Simulation summary

| compound | symmetry | method | result |
|---|---|---|---|
| C14 HfMn2 | P63/mmc | r2SCANh | μ$_{spin}$(Hf) 0.33 Bohr magnetons; μ$_{spin}$(Mn) 3.88 Bohr magnetons |
| CsCl-type HfCo | - | HSEsol | μ$_{spin}$(Hf) 0.29 Bohr magnetons; μ$_{spin}$(Co) 1.68 Bohr magnetons |
| C15 HfCo2 | Fd-3m | LAK | μ$_{spin}$(Hf) 0.42 Bohr magnetons; μ$_{spin}$(Co) 1.66 Bohr magnetons |
| C15 HfZn$_2$ | Fd$\bar{3}$m | revPBE+D3 | μ$_{spin}$(Hf) 0.45 Bohr magnetons |